Calculated properties

r2SCAN+rVV10 with HSE06 band edges gives La2SiO5(100) [P21/c] with a V2GaC(0001) [P63/mmc] overlayer (remark: this method failed a lab check: a barrier's change between two metals on one substrate) a φ_Bn of 1.32 eV and a φ_Bp of 4.93 eV.

r2SCAN+rVV10 with HSE06 band edges predicts that ZrGeTe4(010) [Cmc21] with an Ag(110) [Fm-3m] overlayer (remark: this method failed a lab check: a barrier's change between two metals on one substrate) has a φ_Bn of 0.502 eV and a φ_Bp of 0.136 eV.

r2SCAN+rVV10 with HSE06 band edges predicts that RuAl(110)/baddeleyite-structured ZrO2(001) has a φ_Bn of 1.32 eV.

r2SCAN+rVV10 with HSE06 band edges gives Cu2O(111) [Pn-3m] with a Pt2Si3(0001) [P63/mmc] overlayer (remark: this method failed a lab check: a barrier's change between two metals on one substrate) a φ_Bn of 1.07 eV and a φ_Bp of 0.886 eV.

r2SCAN+rVV10 with HSE06 band edges gives B6P(10-11) [R-3m] with an Os(0001) [P63/mmc] overlayer (remark: this method failed a lab check: a barrier's change between two metals on one substrate) a φ_Bn of 1.63 eV and a φ_Bp of 1.57 eV.

r2SCAN+rVV10 with HSE06 band edges predicts that PtAs2(100) [Pa-3] with a La(100) [Fm-3m] overlayer (remark: this method failed a lab check: a barrier's change between two metals on one substrate) has a φ_Bn of 0.277 eV.

r2SCAN+rVV10 with HSE06 band edges gives Im-3m V(100) on I4/mmm Ba2ZrO4(001) (remark: this method failed a lab check: a barrier's change between two metals on one substrate) a φ_Bn of 0.312 eV and a φ_Bp of 4.30 eV.

r2SCAN+rVV10 with HSE06 band edges gives Fm-3m NbN(100) on F-43m BN(100) (remark: this method failed a lab check: a barrier's change between two metals on one substrate) a φ_Bn of 4.04 eV and a φ_Bp of 1.75 eV.

r2SCAN+rVV10 with HSE06 band edges predicts that the NbN(100)/1L HfS2 junction (remark: this method failed a lab check: a barrier's change between two contacts, against spectra) has a φ_Bn of 0.251 eV and a φ_Bp of 1.80 eV.

r2SCAN+rVV10 with HSE06 band edges gives Sn(100)/Li2O(111) a φ_Bn of 5.09 eV.

r2SCAN+rVV10 with HSE06 band edges predicts that Bi2In4S9(001) [P21/m] with an Ag(110) [Fm-3m] overlayer, lattice match 3 (remark: this method failed a lab check: a barrier's change between two metals on one substrate) has a φ_Bn of 0.857 eV and a φ_Bp of 1.45 eV.

r2SCAN+rVV10 with HSE06 band edges gives monolayer α-In2Se3 (tetrahedral In down) on Ir(110) (remark: the sheet didn't stay whole; this method failed a lab check: a barrier's change between two contacts, against spectra) a φ_Bn of 0.0461 eV and a φ_Bp of 1.49 eV.